Task: estimate the r2SCAN result for a Ga atom (bonded to 5 O; 3.66 Å from the defect) at an O vacancy (charge 0; the missing O was bonded to 3 Ga and 1 Zn; nearest metals Ga at 1.4 Å, Ga at 1.8 Å, Ga at 2.4 Å, Zn at 2.5 Å and Ga at 3.7 Å) in amorphous 1:4:1 indium-gallium-zinc oxide (remark: not checked against measurements; a learned potential made the glass; with the core hole its sign may differ).
Answer: Ga 1s XPS binding energy shift (initial-state approximation) referenced to the mean of all Ga sites in the defect-free film -0.33 eV and initial-state Ga 1s core-level shift (CLS) from the same atom's binding energy in the pristine structure -0.06 eV

Q: What does PBEsol give for H diffusing along the (10-12)[1-210] STGB of hcp Ru (remark: the same calculation in r2SCAN missed its lab check)?
A: The H interstitial migration barrier along [1-210] is 0.33 eV and the H interstitial migration barrier along [10-1-1] is 0.84 eV.

Task: estimate the r2SCAN on HSE06 geometries result for the Zn-Li pair (Zn(Ga)–Li(Zn)) in indium gallium zinc oxide (InGaZnO4) (P2/m) (S = 1/2 center in charge state -1, symmetry close to C1, host with ordered rows of Ga and Zn).
Answer: total spin population on the Ga atoms 0.00 electrons, total spin population on the In atoms 0.00 electrons, total spin population on the Li atoms -0.01 electrons, total spin population on the O atoms 1.00 electrons and total spin population on the Zn atoms 0.01 electrons

Task: estimate the r2SCAN result for Zn in the symmetric tilt Σ3(112)/[1-10] GB of fcc Rh (solute coverage of one atom per 0.71 nm²) (remark: not checked against measurements).
Answer: energy change on moving the solute from a substitutional site in bulk Rh to the free-surface site where cleavage leaves it -0.56 eV

Q: What does HISS give for interstitial H in amorphous Ga-Sn-Zn oxide (Ga:Sn:Zn = 1:2:4) (mean over sites) (remark: a learned potential made the glass; not checked against measurements; a larger cell would probably lower r2SCAN's barrier at some sites)?
A: The ΔE‡ of the lowest-barrier hop from H on metal to hydroxyl, defect charge -1 is 1.15 eV.

Q: What does r2SCAN+rVV10//rev-vdW-DF2 give for the reaction Al(CH3CH(CH2)CH3)3* + RuF5* → Al(CH3CH(CH2)CH3)3F* + RuF4* on Al/Ru-terminated RuAl(110) (remark: the same calculation in rev-vdW-DF2 missed its lab check; close to its periodic image, so may depend on the cell's size; the slab's lower magnetic state isn't used; further bonds break past the saddle)?
A: The activation barrier from reactants adsorbed at infinite separation is 0.36 eV.

Task: estimate the CCSD(T)//ωB97X-D3(BJ) result for gaseous W(CO)3 (name: tricarbonyltungsten).
Answer: electron affinity E(optimized neutral) − E(optimized anion) 1.88 eV

Q: What does PBEsol (partly with r2SCAN force constants) + T-matrix and Boltzmann transport give for C on the Se site in zincblende zinc(II) selenide (F-43m) (1E20 defects/cc, defect charge -2, free-carrier scattering off) (remark: the same calculation in r2SCAN missed its lab check on dopants that give free carriers; the defect's scattering is probably a little low)?
A: The κ_lat(200 K) is 21.4 W/(m·K), the κ_lat(400 K) is 10.8 W/(m·K) and the κ_lat(600 K) is 6.91 W/(m·K).

Task: estimate the HSE06 on r2SCAN geometries result for an O atom (bonded to 1 In and 2 Ga; 2.41 Å from the defect) at interstitial H (charge -1; as H on metal; nearest metals Ga at 1.5 Å, Ga at 2.2 Å, Ga at 2.6 Å, Ga at 3.2 Å and Ga at 3.3 Å) in amorphous indium-gallium oxide (1:5 In:Ga) (remark: such values missed their lab check; a learned potential made the glass; usually not the lowest form at this charge; the sign means little, as η is near 1).
Answer: nuclear quadrupole coupling constant C_Q of ¹⁷O 5.92 MHz

Task: estimate the rev-vdW-DF2 result for AlH3 on Pt(111).
Answer: ΔE_ZPE upon adsorption 0.06 eV, q_Bader(ads) 1.22 e, adsorbate-induced work function change, one adsorbate per 1.29 nm² -0.66 eV and highest unscaled harmonic adsorbate frequency ω_max 1808 cm⁻¹

Task: estimate the PBEsol with a finer k-mesh on r2SCAN+rVV10 geometries result for a wurtzite-phase AlN(0001) film with top and bottom WSi2(110) electrodes shorted together (8 cation planes thick, tetragonal WSi2 strained to fit the film, abrupt single-domain model, polarized from bottom to top, with one N vacancy in the outermost layer at the top interface, one per 75 Å², neutral cell) (remark: not checked against measurements; an electrode reconstructed).
Answer: VFE (uncorrected, relative to N2 at 0 K) 3.09 eV

Task: estimate the RPBE//r2SCAN+rVV10 result for the reaction W* + 3 CO(g) → W(CO)3(g) at the added W atom (originally bonded to 4 W) on W(110) + adatom (periodic surface cell, 1.77 nm² in area) (remark: not checked against measurements).
Answer: energy of the overall reaction per atom removed 0.09 eV

Task: estimate the r2SCAN result for the vacancy-Mg pair (V(Ga)–Mg(Ga)) in beta-gallia (at Ga sites with 4 O neighbors (average 1.84 Å) and 4 O neighbors (average 1.84 Å), spin moment 2 μB in the +2 charge state and 1 μB in the +1 charge state) (remark: the same atoms are lower as another defect; one charge would lose its carrier to a band).
Answer: ΔQ (+2/+1) 2.25 amu^½ Å and largest atomic displacement between the +2 and +1 charge states 0.12 angstrom

Task: estimate the r2SCAN+rVV10//rev-vdW-DF2 result for the reaction Co(tmeda)Cl2(g) + H2O(g) → Co(s) + tmeda(g) + 1/2 O2(g) + 2 HCl(g) (tmeda: tetramethylethylenediamine) (remark: this method missed its lab check, putting depositions too far uphill).
Answer: reaction energy (electronic) 3.96 eV, reaction Gibbs energy at 200 °C with all gaseous species at partial pressures of 1 bar 2.75 eV, reaction Gibbs energy at 300 °C with all gaseous species at partial pressures of 1 bar 2.55 eV and reaction Gibbs energy at 400 °C with all gaseous species at partial pressures of 1 bar 2.35 eV

Task: estimate the optB88-vdW//rev-vdW-DF2 result for SiH3CH3(ads) → SiH2CH3(ads) + H(ads) on iPr-dad-precovered (0.6 nm⁻²) Ni/Si-terminated NiSi(111) (1.54 nm² cell, iPr-dad: 1,4-diisopropyl-1,4-diazabutadiene) (remark: the same calculation in rev-vdW-DF2 missed its lab check on clean surfaces' barriers; the saddle is mainly another motion than the bond's breaking; the clean surface's cell may differ in width; it binds differently on the clean surface).
Answer: ΔΔE_TS (covered − clean, each vs. gas phase) -0.05 eV

Q: What does r2SCAN molecular dynamics give for the recoil ejection of F from the surface of (100) face of silicon, 2×1 reconstructed and covered with one hydrogen per dimer atom, after gaining 3.4 HF units per square nanometer (kick along the outward normal to the F atom, which has 1 F-Si bond to the surface and is outermost, 1.18 nm² cell at 0 K, one trajectory after a recoil of 5.929 eV, the departing fragment being the kicked atoms with any ligands that hung on them, less any that have broken away) (remark: may be off, as the trajectory didn't conserve energy well)?
A: The kinetic energy associated with the fragment's normal velocity at 7.23 fs is 4.52 eV, the kinetic energy associated with the fragment's normal velocity at 15.85 fs is 2.44 eV, the kinetic energy associated with the fragment's normal velocity at 29.35 fs is 0.49 eV and the kinetic energy associated with the fragment's normal velocity at 113.35 fs is 0.57 eV.

Q: What does HSE06 ΔSCF give for a Hf atom (bonded to 6 O at 2.00 to 2.31 Å and 1 F at 2.66 Å; bonded to the added F; 3.1 Å into the amorphous HfO2 from the interface) at an O vacancy with added F (charge +1; 0.5 Å into the amorphous HfO2 from the interface) in a stack of (001)Si/HfO2 structure (remark: atoms' shifts narrowly missed their lab check; one small model of the interface; the frozen core made Hf's shifts 21% too large in test molecules)?
A: The ΔE_B(Hf 4f) relative to the same atom in the defect-free system is 0.11 eV.

Q: What does r2SCAN give for Co segregated to the Rh(111)/Ru(0001) coherent interface (interfacial solute density of one atom per 0.75 nm², 1:1 surface cells in coincidence at 0°, ruthenium layer strained by -0.6% and -0.6%) (remark: this method missed its lab check; an idealized interface, with no sites tried inside the Ru; the host has moments that may be an artifact; the conductor would break within itself first)?
A: The solute-induced change in the work of separation per solute atom in the Rice-Wang model, solute on the Ru side after fracture (negative = embrittling) is 0.67 eV and the change in work of separation per unit area (solute on the Ru fracture surface) is 0.14 J m-2.

Task: estimate the HSE06 ΔSCF on r2SCAN+rVV10 geometries result for an F atom (bonded to Si) of intact adsorbed SiF2 on hydroxylated monoclinic HfO2 (-111) facet with 2.3 terminal OH and 2.3 μ-OH groups per nm² (adsorption density 0.76 nm⁻²) (remark: its lab check passed, but had no case like this).
Answer: F 1s binding energy (referenced to the vacuum level of the adsorbate-free surface, calibrated to one measured line) 691.05 eV

Q: What does r2SCAN+rVV10 give for initially bare tetragonal SrTiO3(001), TiO2-ended, after adsorbing 9.9 HCl per nm² (1.21 nm² cell) (remark: a rebuilt layer, which a real surface needn't reach)?
A: The surface-modification-induced change in vacuum level relative to the electrostatic potential at the slab center is 1.73 eV.

Q: What does r2SCAN give for the N-Si pair (N(i)–Si(Ga)) in wurtzite gallium(III) nitride (P6_3mc) (charge +1, Cs symmetry, local vibrational mode: the 8th highest of 11, in a phonon gap) (remark: its lab check passed, but had no case like this)?
A: The harmonic frequency is 484 cm⁻¹, the ν̃_harm (¹⁴N → ¹⁵N at the defect's N) is 480 cm⁻¹ and the harmonic vibrational frequency with silicon-30 substituted for the defect's silicon-28 atom is 483 cm⁻¹.

Task: estimate the LAK result for N interstitial defect in a-HfO2/a-SiO2 sandwiched by two TiN(001) electrodes with 1.7 excess O/nm² (in the electrode's outer plane at interface 2 (with the amorphous SiO2), 8.6×10¹³ per cm²) (remark: one site in one model; not checked against measurements).
Answer: E_f(E_F,electrode) relative to molecular N2 1.40 eV

Task: estimate the RPBE//r2SCAN+rVV10 result for the reaction O-H* + SiH3Me → O-SiH2Me* + H2 (first ligand exchange) on α-cristobalite SiO2(101) with 4.9 single silanols per nm² (1.63 nm² cell) (remark: not checked against measurements).
Answer: binding energy of the reactant to the surface (negative if bound) 0.11 eV, ΔE from infinitely separated reactants to infinitely separated products -0.55 eV, net energy change from isolated reactants to isolated products at the most favorable site examined -0.67 eV, ΔE (separated reactants → adsorbed products, before desorption) -0.50 eV and energy change on desorption of the product molecule (adsorbed → gas) -0.05 eV

Q: What does rev-vdW-DF2 on r2SCAN+rVV10 geometries give for Sc/1H-WSe2 free-standing monolayer with two adjacent top-face Se monovacancies (one Sc atom) (remark: not checked against measurements)?
A: The E_a for penetration of the sheet from above, from the landing site is 3.27 eV and the crossing barrier from the lower face to the upper face, with the landed adatom as initial state is 0.83 eV.